First-principles data

Calculations on PbZrNSb (P3m1) with PET-OMat-S (machine-learned potential) yield a formation energy of -0.51 eV per atom.
Calculations on AgSc2NaO4 (C2/m) with WC yield a formation energy of -2.68 eV per atom.
With DFT-PBE, we obtain for ZnZr4GeC2 (P-6m2) (+2.4% uniaxial strain along [11-20]) a volume of 17.1 Å³ per atom.
With DFT-HSE06, we obtain for K2Sn2AsSb (P3m1) (-2% uniaxial strain along [1-100]) a calculated smallest direct gap of 0.564 eV.
With rVV10, we obtain for Pb6Sn2Se5Te3 (Pm) (remark: doubtful: the gap is so narrow that the bands may be inverted) an electron effective mass of 0.13 electron masses.
Calculations on YbMn2Sb2 (P-3m1) (-1% biaxial strain in the (0001) plane) with SevenNet-l3i5 (machine-learned potential) yield an energy relative to the unstrained cell of 0.586 meV/atom and a mean in-plane stress, positive in tension of -0.358 GPa.
With SevenNet-l3i5 (machine-learned potential), we obtain for LaFeS3 (Pm-3m) a volume of 18.5 Å³ per atom.
With r2SCAN0, we obtain for GeSiO4 (Cmmm) a calculated smallest direct gap of 5.983 eV.
Experiment gives CuAg3S2 (tetragonal, I41/amd) a band gap of 1.05 eV (298 K, direct, approximate value). With DFT-HSE06, we obtain for CuAg3S2 (Ibam) a calculated smallest direct gap of 2.272 eV.
With DFT-PBEsol, we obtain for OsTl2Cl3Br3 (Fmm2) a density of 6.541 g/cm³, a mean distance to the nearest neighbour of 2.615 Å, a lattice constant a of 9.620 Å, a lattice constant b of 10.05 Å, a lattice constant c of 9.930 Å and a mean distance from the Tl site to its 12 nearest neighbours of 3.489 Å.
Calculations on Zn5Mg3O8 (Pm) with PET-MAD-S 1.6 (machine-learned potential) yield a volume of 12.3 Å³ per atom.
Calculations on Al2NP (P3m1) (+2.4% uniaxial strain along [1-100], other dimensions held) with DFT-PBE yield a mean distance to the nearest neighbour of 2.044 Å, a shortest distance from P to its first shell of neighbours of 2.273 Å and a longest distance from P to its first shell of neighbours of 2.384 Å.
With DFT-PBE, we obtain for KF (Fm-3m) an electron effective mass of 0.55 electron masses.
Calculations on In2GaAl2N5 (R3m) with DFT-r2SCAN yield a hole mass (harmonic mean over directions) of 0.534 m_e.
With DFT-PBEsol, we obtain for Ga3InMg2O8 (R-3m) (+0.8% biaxial strain in the (0001) plane) an energy relative to the unstrained cell of 1.256 meV/atom and a mean in-plane stress, positive in tension of 2.544 GPa.
Experiment gives InN (P63mc) a band gap of 0.7 eV (300 K, direct). Calculations on InN (indium nitride) (P-6m2) with DFT-HSE06 yield a calculated band gap of 0.00 eV.